Experiment gives BaN2 (C2/c) a formation enthalpy of -41 kcal/mol (298 K). BLYP predicts that BaN$_{2}$ (space group No. 15) has a ΔE$_{f}$ of -0.5 eV per atom.
DFT (LDA) predicts that BaZrAsPO$_{8}$ (space group No. 8) has a calculated E$_{g}$ of 4.1 eV.
DFT-PBEsol gives In$_{2}$GaAlSe$_{4}$ (space group No. 5) (under biaxial strain of +4.5% in the (001) plane) a calculated E$_{g}$ (direct) of 1.563 eV.
PET-MAD-S 1.6+D3(BJ) (machine-learned potential) predicts that Rb$_{2}$AuH$_{5}$ (space group No. 107) (under biaxial strain of +2.4% in the (001) plane) has an elastic strain energy of 1.607 meV/atom and a direction-averaged in-plane stress σ$_{ip}$ (positive for tension) of 0.620 GPa.